tetragonal Ba-Cd compound Ba2Cd(110) [I4/mmm], 14.8 Å thick layer
functional: r2SCAN+SOC
vacuum work function: 2.5 eV

tetragonal yttrium nickel phosphide (YNiP2) [I-4m2], (100) surface plane, 3.8 Å thick layer
functional: HSE
vacuum work function: 4.1 eV

orthorhombic Mg-Pt-In compound Mg5Pt6In(001) [Immm], 18.8 Å thick layer
functional: optPBE-vdW
vacuum work function: 4.4 eV

V5Mo4 [I4/mmm], (110) surface, 19.3 Å film
functional: HSE
vacuum work function: 4.8 eV

tetragonal Sc-Pd-Ag compound Sc2Pd2Ag(100) [P4/mbm], 11.0 Å thick layer
functional: r²SCAN
vacuum work function: 3.6 eV

TaWCo4 [P-3m1], (10-10) surface, 4.0 Å film
functional: EV93
remark: doubtful
vacuum work function: 3.7 eV

CaPtH4, (001) film, about 10 Å thick (on the ordered crystal's own axes), with Cl for the outermost H
functional: TM
remark: doubtful
vacuum work function: 4.1 eV

tetragonal Mg-Ti-Ni compound MgTiNi(100) [P4/nmm], 7.5 Å thick layer
functional: r²SCAN
vacuum work function: 3.8 eV

ScTiIr [Pnma], (010) surface, 8.6 Å film
functional: HSE
vacuum work function: 3.8 eV

monoclinic IrSbP(001) [P2_1/c], 8.6 Å thick layer
functional: r²SCAN
vacuum work function: 4.8 eV

orthorhombic iron monoaluminide(010) [Imma], 8.0 Å thick layer
functional: HSE
vacuum work function: 4.5 eV

rhombohedral silver technetium iodide (Ag2TcI6) [R-3], 2D slab, 2 monolayers
functional: r²SCAN
vacuum work function: 5.7 eV